Simulation summary

NaAl2S3I [Cm]
functional: mBJ
remark: doubtful
directionally averaged hole effective mass (harmonic mean): 0.859 m₀